Simulation summary

## Zr3TaSe8, P substituting for Se (site 4 of 4) in a sheet, 6.25% P
r²SCAN+SOC results
work function: 5.14 eV

## Ti2Co3Pt3 in R-3m
r²SCAN results
remark: doubtful
density of states within about 0.4 eV of the Fermi level: 0.417 states/eV per atom
spin polarisation near the Fermi level: -76.10 %
shear modulus (Hill average): 118.1 GPa
Young's modulus (Hill average): 299.5 GPa
elastic constant C11: 413.1 GPa
elastic constant C12: 152.0 GPa

## AgRh3Sr2Sb4 in No. 115, neutral Rh antisite on the Sb site (RhSb) (site 2 of 3), 30-atom cell, chemical potentials of the pure elements
rev-vdW-DF2 results
remark: doubtful: it includes the strain energy of another functional's geometry
formation energy: 0.63 eV

## Cr5NaSe8 in No. 12, neutral native Se interstitial (Se_i), 28-atom cell, chemical potentials of the pure elements
GGA-PBEsol results
formation energy: 1.24 eV

## Nb7Ta5 in No. 65
GGA-PBEsol results
density of states within about 0.4 eV of the Fermi level: 1.357 states/eV per atom

## Zr2Fe3Ge in P63/mmc
WC results
density of states within about 0.4 eV of the Fermi level: 0.684 states/eV per atom
spin polarisation near the Fermi level: -7.56 %
largest spin moment on one atom: 1.695 μB

## WNbS2Se2 in No. 8, neutral S-site vacancy (VS) (site 4 of 4), 24-atom cell, chemical potentials of the pure elements
DFT-LDA results
remark: doubtful: it includes the strain energy of another functional's geometry
formation energy: 4.12 eV

## In2CoZr6 in No. 189
BEEF-vdW results
density of states within about 0.4 eV of the Fermi level: 1.168 states/eV per atom

## TiRb3Cl6 in No. 148
r²SCAN+D3(BJ)-ATM results
remark: doubtful: it includes the strain energy of another functional's geometry
formation energy: -2.19 eV/atom

## Cd3MgSe3Te in No. 156, Br atom occupying a Se lattice site (BrSe) (site 3 of 3), 1 out of 12
r²SCAN results
calculated widest gap near the Fermi level: 0.665 eV
calculated gap between filled and empty levels: 0.000 eV

## GaSH in No. 1
HSE06+D3(BJ) results
calculated widest gap near the Fermi level: 3.125 eV
calculated gap between filled and empty levels: 3.125 eV

## GaIn3S4Te2 in No. 8, neutral In-site vacancy (VIn) (site 3 of 3), 30-atom cell, chemical potentials of the pure elements
PET-MAD-S 1.6 (machine-learned potential) results
formation energy: 2.67 eV

## ceria (ceric oxide), C atom occupying an O lattice site (CO), 1 out of 32
GGA-PBEsol results
substitution energy: 8.74 eV

## Al4GaPt(110) surface in No. 141, 8.4 Å slab
GGA-PBEsol results
remark: doubtful
density of states within about 0.2 eV of the Fermi level: 0.397 states/eV per atom

## Pd3NbZr4(110) surface in No. 123, 12.0 Å slab
HSE results
remark: doubtful: it includes the strain energy of another functional's geometry
surface energy: 1.67 J/m2

## diindium selenide(0001) surface in No. 194, 5.6 Å slab
HSE results
remark: doubtful: this k-mesh is coarse for a metal
ionization energy: 4.89 eV

## V2NbWC3 in No. 8
r²SCAN results
volume: 10.8 Å³/atom

## VTiZr3N5(010) surface in No. 44, 6.7 Å slab
r²SCAN results
remark: not the ground state
surface energy: 1.56 J/m2

## Sc2Cu2Zn3 in C2/m, (100) surface, 12.5 Å film
DFT-LDA results
work function: 3.29 eV

## Ga3InP2Sb2 in No. 115, B atom occupying a Ga lattice site (BGa) (next to 4 Sb), 1 out of 12
HSE results
calculated widest gap near the Fermi level: 0.794 eV
calculated gap between filled and empty levels: 0.794 eV

## NiRh2MgC in No. 123, Co atom occupying a Rh lattice site (CoRh), 1 out of 12
HSE results
density of states within about 0.4 eV of the Fermi level: 0.165 states/eV per atom

## ZrHfS2Te2 in No. 10, 2D slab, 3-layer
DFT-LDA results
work function: 5.33 eV

## Al5GaAs3Sb3 in No. 6, neutral Al antisite on the Sb site (AlSb) (site 2 of 3), 48-atom cell, chemical potentials of the pure elements
vdW-DF3-opt2 results
remark: doubtful: it includes the strain energy of another functional's geometry
formation energy: 2.27 eV

## Cd6STe5 in No. 156, neutral Cd-site vacancy (VCd) (site 4 of 6), 36-atom simulation cell
r²SCAN+D4 results
calculated widest gap near the Fermi level: 0.655 eV
calculated gap between filled and empty levels: 0.000 eV

## BaYPt2P2 in P-3m1, (11-20) surface, 4.1 Å film
GGA-PBEsol results
surface energy: 1.17 J/m2

## IrFe2(100) surface in No. 12, 12.5 Å slab
r²SCAN results
work function: 4.39 eV

## Cd4Si3GeP4As4 in No. 1
GGA-PBEsol results
hole mass (harmonic mean over directions): 0.159 m_e
energy of mixing from CdSiPAs and CdGePAs in the Cc structure: 0.675 meV/atom

## Fe2CoNiPt2 in Amm2
EAM (force field) results
energy of mixing from FeCoPt and FeNiPt in the P63/mmc structure: 0.098 meV/atom

## FeAsSe in No. 14
r²SCAN+rVV10 results
remark: doubtful: it includes the strain energy of another functional's geometry
formation energy: -0.24 eV/atom

## AuCaSb, film, in (10-10) orientation,, about 8 Å thick, with silver in place of the outermost gold
N12-SX results
calculated smallest direct gap: 0.467 eV

## WO3 in P4/nmm
PET-OMAD-S (machine-learned potential) results
shear modulus (Hill average): 94.72 GPa
Young's modulus (Hill average): 240.3 GPa
elastic constant C11: 332.7 GPa
elastic constant C12: 194.9 GPa
elastic constant C13: 92.60 GPa
elastic constant C33: 213.9 GPa

## NaKPH(11-20) surface in No. 156, 7.4 Å slab
GGA-PBEsol results
surface energy: 0.38 J/m2